Simulation summary

r²SCAN predicts that Zr6NiGa2 (space group P-62m) has an electric field gradient (EFG) Vzz at nickel nuclei of 9.30 ×10²¹ V/m², an EFG asymmetry (Ni) of 0.00, a magnitude of the Ni quadrupole coupling constant of 36.4 MHz, a highest Ni NQR frequency of 18.2 MHz, an electric field gradient (EFG) Vzz at gallium nuclei of 9.36 ×10²¹ V/m² and an EFG asymmetry (Ga) of 0.00.
r²SCAN predicts that CaRuP (space group P4/nmm) has an electric field gradient (EFG) Vzz at calcium nuclei of -1.48 ×10²¹ V/m², an EFG asymmetry (Ca) of 0.00, a magnitude of the Ca quadrupole coupling constant of 1.46 MHz, a highest Ca NQR frequency of 0.313 MHz, an electric field gradient (EFG) Vzz at ruthenium nuclei of 3.48 ×10²¹ V/m² and an EFG asymmetry (Ru) of 0.00.
r²SCAN gives ScRh2In (space group P4/mmm) an electric field gradient (EFG) Vzz at scandium nuclei of -0.32 ×10²¹ V/m², an EFG asymmetry (Sc) of 0.00, a magnitude of the Sc quadrupole coupling constant of 1.70 MHz, a highest Sc NQR frequency of 0.364 MHz, an electric field gradient (EFG) Vzz at rhodium nuclei of -5.66 ×10²¹ V/m² and an EFG asymmetry (Rh) of 0.10.
r2SCAN+rVV10 predicts that C4H2N2O2STl2 (space group P21/c) has an electric field gradient (EFG) Vzz at sulfur nuclei of 19.2 ×10²¹ V/m², an EFG asymmetry (S) of 0.30, a magnitude of the S quadrupole coupling constant of 32.2 MHz and a highest S NQR frequency of 16.3 MHz.
r²SCAN predicts that Zr3Rh4Ge2Si2 (space group Immm) has an electric field gradient (EFG) Vzz at silicon nuclei of 1.45 ×10²¹ V/m² and an EFG asymmetry (Si) of 0.88.
r²SCAN gives Ba2AlRuO6 (space group Fm-3m) an electric field gradient (EFG) Vzz at oxygen nuclei of 9.39 ×10²¹ V/m², an EFG asymmetry (O) of 0.02, a magnitude of the O quadrupole coupling constant of 5.81 MHz and a highest O NQR frequency of 1.74 MHz.
r²SCAN predicts that Sr2Rh3ZnSb4 (space group P-4m2) has an electric field gradient (EFG) Vzz at strontium nuclei of -1.80 ×10²¹ V/m², an EFG asymmetry (Sr) of 0.85, a magnitude of the Sr quadrupole coupling constant of 13.3 MHz, a highest Sr NQR frequency of 2.07 MHz, an electric field gradient (EFG) Vzz at zinc nuclei of -1.34 ×10²¹ V/m² and an EFG asymmetry (Zn) of 0.00.
r2SCAN+rVV10 gives InAl2Sb3 (space group Cc) an electric field gradient (EFG) Vzz at indium nuclei of 0.67 ×10²¹ V/m², an EFG asymmetry (In) of 0.92, a magnitude of the In quadrupole coupling constant of 12.5 MHz and a highest In NQR frequency of 1.93 MHz.
r²SCAN predicts that CaPdF5 (space group C2/c) has an electric field gradient (EFG) Vzz at calcium nuclei of -1.65 ×10²¹ V/m², an EFG asymmetry (Ca) of 0.30, a magnitude of the Ca quadrupole coupling constant of 1.63 MHz and a highest Ca NQR frequency of 0.345 MHz.
r²SCAN gives HfTi4Sn (space group P6/mmm) an electric field gradient (EFG) Vzz at hafnium nuclei of 6.41 ×10²¹ V/m², an EFG asymmetry (Hf) of 0.00, a magnitude of the Hf quadrupole coupling constant of 523 MHz, a highest Hf NQR frequency of 112 MHz, an electric field gradient (EFG) Vzz at titanium nuclei of 0.68 ×10²¹ V/m² and an EFG asymmetry (Ti) of 0.00.
r²SCAN gives La2ScIr4Sb3 (space group P-4m2) an electric field gradient (EFG) Vzz at lanthanum nuclei of 5.27 ×10²¹ V/m², an EFG asymmetry (La) of 0.00, a magnitude of the La quadrupole coupling constant of 26.2 MHz, a highest La NQR frequency of 5.62 MHz, an electric field gradient (EFG) Vzz at scandium nuclei of 1.80 ×10²¹ V/m² and an EFG asymmetry (Sc) of 0.00.
r2SCAN+rVV10 gives CH8BN (space group Pnma) an electric field gradient (EFG) Vzz at nitrogen nuclei of -3.55 ×10²¹ V/m², an EFG asymmetry (N) of 0.72, a magnitude of the N quadrupole coupling constant of 1.76 MHz and a highest N NQR frequency of 1.63 MHz.
r2SCAN+rVV10 gives NaTl2CuTe2 (space group Ibam) an electric field gradient (EFG) Vzz at copper nuclei of -0.086 ×10²¹ V/m², an EFG asymmetry (Cu) of 0.37, a magnitude of the Cu quadrupole coupling constant of 0.459 MHz, a highest Cu NQR frequency of 0.235 MHz, an electric field gradient (EFG) Vzz at tellurium nuclei of -8.32 ×10²¹ V/m² and an EFG asymmetry (Te) of 0.39.
r2SCAN+rVV10 predicts that Cs2LaBiS4 (space group P2/m) has an electric field gradient (EFG) Vzz at lanthanum nuclei of 6.79 ×10²¹ V/m², an EFG asymmetry (La) of 0.12, a magnitude of the La quadrupole coupling constant of 33.8 MHz, a highest La NQR frequency of 7.23 MHz, an electric field gradient (EFG) Vzz at bismuth nuclei of 3.51 ×10²¹ V/m² and an EFG asymmetry (Bi) of 0.59.
r²SCAN predicts that ordered Ba0.75Sr0.05Ca0.2 (space group P4/mmm) has an electric field gradient (EFG) Vzz at strontium nuclei of 1.66 ×10²¹ V/m², an EFG asymmetry (Sr) of 0.00, a magnitude of the Sr quadrupole coupling constant of 12.3 MHz and a highest Sr NQR frequency of 2.05 MHz.
r2SCAN+rVV10 gives RbScSe4 (space group P4/nbm) an electric field gradient (EFG) Vzz at rubidium nuclei of -4.29 ×10²¹ V/m², an EFG asymmetry (Rb) of 0.00, a magnitude of the Rb quadrupole coupling constant of 13.9 MHz, a highest Rb NQR frequency of 6.93 MHz, an electric field gradient (EFG) Vzz at scandium nuclei of 1.23 ×10²¹ V/m² and an EFG asymmetry (Sc) of 0.00.
r²SCAN gives Cs3RbTl2F9 (space group P-3m1) an electric field gradient (EFG) Vzz at rubidium nuclei of -2.57 ×10²¹ V/m², an EFG asymmetry (Rb) of 0.00, a magnitude of the Rb quadrupole coupling constant of 8.29 MHz, a highest Rb NQR frequency of 4.15 MHz, an electric field gradient (EFG) Vzz at thallium nuclei of -1.07 ×10²¹ V/m² and an EFG asymmetry (Tl) of 0.00.
r2SCAN+U predicts that Li4Ni3SnO8 (space group C2/m) has an electric field gradient (EFG) Vzz at tin nuclei of -5.25 ×10²¹ V/m² and an EFG asymmetry (Sn) of 0.22.
r2SCAN+U+rVV10 gives CuFeBr4 (space group I-4) an electric field gradient (EFG) Vzz at copper nuclei of -1.15 ×10²¹ V/m², an EFG asymmetry (Cu) of 0.00, a magnitude of the Cu quadrupole coupling constant of 6.13 MHz, a highest Cu NQR frequency of 3.06 MHz, an electric field gradient (EFG) Vzz at iron nuclei of 1.39 ×10²¹ V/m² and an EFG asymmetry (Fe) of 0.00.
r²SCAN gives Y3Mg3PtGa2 (space group P-62m) an electric field gradient (EFG) Vzz at gallium nuclei of -3.77 ×10²¹ V/m², an EFG asymmetry (Ga) of 0.00, a magnitude of the Ga quadrupole coupling constant of 15.6 MHz and a highest Ga NQR frequency of 7.80 MHz.
r2SCAN+rVV10 predicts that RbCeAuSe3 (space group Cmcm) has an electric field gradient (EFG) Vzz at rubidium nuclei of 1.52 ×10²¹ V/m², an EFG asymmetry (Rb) of 0.75, a magnitude of the Rb quadrupole coupling constant of 4.90 MHz and a highest Rb NQR frequency of 2.66 MHz.
r²SCAN predicts that MnFeSn4 (space group I422) has an electric field gradient (EFG) Vzz at manganese nuclei of -4.10 ×10²¹ V/m², an EFG asymmetry (Mn) of 0.09, a magnitude of the Mn quadrupole coupling constant of 32.7 MHz, a highest Mn NQR frequency of 9.80 MHz, an electric field gradient (EFG) Vzz at iron nuclei of -4.03 ×10²¹ V/m² and an EFG asymmetry (Fe) of 0.21.
r2SCAN+U gives KLaPuBr6 (space group P-31c) an electric field gradient (EFG) Vzz at potassium nuclei of 0.169 ×10²¹ V/m², an EFG asymmetry (K) of 0.00, a magnitude of the K quadrupole coupling constant of 0.247 MHz, a highest K NQR frequency of 0.123 MHz, an electric field gradient (EFG) Vzz at lanthanum nuclei of 1.33 ×10²¹ V/m² and an EFG asymmetry (La) of 0.00.
r²SCAN predicts that Ta3RuPt2 (space group Pmma) has an electric field gradient (EFG) Vzz at ruthenium nuclei of -6.26 ×10²¹ V/m², an EFG asymmetry (Ru) of 0.12, a magnitude of the Ru quadrupole coupling constant of 69.7 MHz and a highest Ru NQR frequency of 20.8 MHz.
r2SCAN+rVV10 predicts that TlSnAsSe3 (space group P21/m) has an electric field gradient (EFG) Vzz at thallium nuclei of -9.94 ×10²¹ V/m², an EFG asymmetry (Tl) of 0.36, an electric field gradient (EFG) Vzz at tin nuclei of -8.92 ×10²¹ V/m², an EFG asymmetry (Sn) of 0.57, an electric field gradient (EFG) Vzz at arsenic nuclei of 1.84 ×10²¹ V/m² and an EFG asymmetry (As) of 0.75.
r²SCAN gives ScTaPd2Sn2 (space group Pmn21) an electric field gradient (EFG) Vzz at scandium nuclei of 1.13 ×10²¹ V/m², an EFG asymmetry (Sc) of 0.37, a magnitude of the Sc quadrupole coupling constant of 6.04 MHz, a highest Sc NQR frequency of 1.28 MHz, an electric field gradient (EFG) Vzz at tantalum nuclei of -5.18 ×10²¹ V/m² and an EFG asymmetry (Ta) of 0.65.
r²SCAN predicts that TlPdPuS3 (space group Cmcm) has an electric field gradient (EFG) Vzz at thallium nuclei of -9.13 ×10²¹ V/m² and an EFG asymmetry (Tl) of 0.68.
r²SCAN predicts that LaIn5 (space group Immm) has an electric field gradient (EFG) Vzz at lanthanum nuclei of -2.40 ×10²¹ V/m², an EFG asymmetry (La) of 0.85, a magnitude of the La quadrupole coupling constant of 11.9 MHz and a highest La NQR frequency of 2.36 MHz.
r²SCAN predicts that Ni5SiBi (space group P4/mmm) has an electric field gradient (EFG) Vzz at silicon nuclei of 0.98 ×10²¹ V/m², an EFG asymmetry (Si) of 0.00, an electric field gradient (EFG) Vzz at bismuth nuclei of 4.23 ×10²¹ V/m², an EFG asymmetry (Bi) of 0.00, a magnitude of the Bi quadrupole coupling constant of 43.2 MHz and a highest Bi NQR frequency of 7.20 MHz.
r²SCAN gives SrYCuS3 (space group Pnma) an electric field gradient (EFG) Vzz at copper nuclei of -1.14 ×10²¹ V/m², an EFG asymmetry (Cu) of 0.66, a magnitude of the Cu quadrupole coupling constant of 6.04 MHz and a highest Cu NQR frequency of 3.23 MHz.
r²SCAN gives Ca5CrN5 (space group C2/m) an electric field gradient (EFG) Vzz at chromium nuclei of 0.62 ×10²¹ V/m², an EFG asymmetry (Cr) of 0.97, a magnitude of the Cr quadrupole coupling constant of 2.25 MHz and a highest Cr NQR frequency of 1.29 MHz.
r²SCAN gives TiPt6Sb (space group P4/mmm) an electric field gradient (EFG) Vzz at titanium nuclei of -0.44 ×10²¹ V/m², an EFG asymmetry (Ti) of 0.00, a magnitude of the Ti quadrupole coupling constant of 2.65 MHz, a highest Ti NQR frequency of 0.567 MHz, an electric field gradient (EFG) Vzz at antimony nuclei of 2.95 ×10²¹ V/m² and an EFG asymmetry (Sb) of 0.00.